We ran PBEsol on an isolated sheet of TaMoSe₃Te and found that its density of states within about 0.2 eV of the Fermi level is 0.675 states/eV per atom.

We ran PBE on Cu3GaN (Pm-3m) (at 5 GPa) and found that its density of states within about 0.2 eV of the Fermi level is 0.374 states/eV per atom.

We ran PBEsol on CaNi5 (P6/mmm) and found that its density of states within about 0.2 eV of the Fermi level is 1.205 states/eV per atom, its spin polarisation near the Fermi level is -44.54 % and its largest spin moment on one atom is 0.475 μB.

We ran LDA on hexagonal LaAg₃Si₂ (P6/mmm, No. 191) and found that its density of states within about 0.2 eV of the Fermi level is 0.448 states/eV per atom.